intermediate that forms as the NH<sub>2</sub>O⁻ ion splits the Ge–Si bond of an aqueous GeH<sub>3</sub>-SiH<sub>3</sub> cluster used to model SiGe, 3 further explicit waters, etchant at 1 mol/L, direct path with no adduct; at this point: with the bond broken and a new group on the center by B3LYP-D4/C-PCM → Ge-Si distance (bond to the leaving group) 6.113 Å, Ge-O distance (new bond) 1.849 Å, angle between the new bond and the bond to the leaving group 20 degrees